| Crystal | Space group | Case | Theory | Result |
|---|---|---|---|---|
| Ce3Os | Pnma | 189Os Mössbauer spectrum | r2SCAN meta-GGA | Os Mössbauer isomer shift with respect to the ¹⁸⁹Ir source -2.59 mm/s |
| elpasolite Cs₂AgInCl₆ | - | - | r2SCAN+rVV10 | average Bader volume per Cs atom 36.6 Å³; average Bader volume per Ag atom 18.2 Å³; average Bader volume per In atom 13.5 Å³; average Bader volume per Cl atom 29.7 Å³ |